r2SCAN+rVV10//rev-vdW-DF2 gives the reaction CH3OH* → CH3O* + H* on Ru(0001) precovered with 1.3 PhEt per nm² (1.59 nm² cell, PhEt: ethylbenzene) (remark: the same calculation in rev-vdW-DF2 missed its lab check on clean surfaces' barriers) an activation barrier from the adsorbed reactant of 0.60 eV and a reverse activation barrier from the separately adsorbed products of 1.29 eV.
rev-vdW-DF2 predicts that the reaction SiHSiH* → 2 SiH* on Mo(321) (remark: this method missed its lab check) has an activation barrier from the adsorbed reactant of 0.44 eV.
r2SCAN+rVV10//rev-vdW-DF2 predicts that the bond scission of adsorbed CH3NC(CH3)NC that gives CH2NC(CH3)NC* and H* on rhodium (111) (remark: the same calculation in rev-vdW-DF2 missed its lab check; the slab's lower magnetic state isn't used) has an activation barrier from the adsorbed reactant of 0.49 eV.
RPBE//rev-vdW-DF2 gives Ir(CH2CHCH2)(CO)* → Ir(CO)* + CH2CHCH2* on Ir(211) an activation barrier from the adsorbed reactant of 0.14 eV.